{"compound": "Zr4CN3", "space_group": "Pm-3m, #221", "method": "PW91", "computed E_gap [eV]": 0.00}
{"compound": "BaAg4Sb2", "space_group": "R-3m", "system": "neutral Ag vacancy (7-fold site), 28-atom cell, from the pure elements", "method": "DFT-PBEsol", "formation enthalpy [eV]": 0.44}
{"compound": "GaAs", "system": "(110) surface, t_film = 10.1 Å", "measured": "bulk GaAs (F-43m): band gap 1.43 eV (bulk)", "method": "LAK", "computed E_gap [eV]": 1.28}
{"compound": "HfZrSe3Te", "space_group": "P2_1/m, #11", "system": "isolated sheet, 1-layer slab", "method": "PBE+D3(BJ)", "enthalpy of formation [eV per atom]": -1.09}